Q: What does r2SCAN give for hexagonal WS in P-6m2?
A: The formation energy is 0.17 eV per atom.

Task: estimate the r2SCAN result for orthorhombic Sr4Li3AgAs4 in Imm2.
Answer: formation energy -1.14 eV per atom

Q: What does SevenNet-l3i5 (machine-learned potential) give for Ag2LaAs2 in P-3m1?
A: The formation energy is -0.62 eV per atom.

Q: What does PBEsol give for tetragonal LaRhGa3 in I4mm?
A: The formation energy is -0.71 eV per atom.

Q: What does SevenNet-0 (machine-learned potential) give for CsCd2GaSe4 in I-42m?
A: The formation energy is -0.72 eV per atom.

Task: estimate the PET-OMat-S (machine-learned potential) result for orthorhombic NbWSnP in Imm2.
Answer: formation energy -0.12 eV per atom

Task: estimate the PET-OMat-S (machine-learned potential) result for BaLa2Ag3 in P4/mmm.
Answer: formation energy -0.25 eV per atom

Q: What does AM05 give for rhombohedral BeZn4SeTe4 in R3m (remark: doubtful: it includes the strain energy of another functional's geometry)?
A: The formation energy is -0.42 eV per atom.

Q: What does MS-PBEl give for tetragonal SrGaAlS4 in P4/nbm?
A: The formation energy is -1.35 eV per atom.

Task: estimate the PET-OMat-S+D3(BJ) (machine-learned potential) result for CdI3 in C2 (remark: doubtful: it relaxed to a cell whose proportions differ from the given one's by over 8%).
Answer: formation energy -0.74 eV per atom

Q: What does PBEsol+D3(BJ) give for monoclinic Ag2HgSiSSe3 in Cm (remark: doubtful: it includes the strain energy of another functional's geometry)?
A: The formation energy is -0.19 eV per atom.

Task: estimate the rVV10 result for SnZnSe2 in Pmmn.
Answer: formation energy -0.44 eV per atom

Q: What does PBEsol+D3(BJ) give for triclinic CdInAlSe3Te in P1 (remark: doubtful: it includes the strain energy of another functional's geometry)?
A: The formation energy is -0.49 eV per atom.

Task: estimate the PBEsol result for Zr2SiGeO8 in I-4.
Answer: formation energy -2.95 eV per atom

As measured, NaCl (rock salt (B1), Fm-3m) has a formation enthalpy of -410.9 kJ/mol (298 K).
Q: What does LDA give for orthorhombic NaCl in Cmcm (remark: doubtful: it includes the strain energy of another functional's geometry)?
A: The formation energy is -1.90 eV per atom.

Task: estimate the rMS-RPBEl result for cubic Zr2AgGa in Fm-3m.
Answer: formation energy -0.35 eV per atom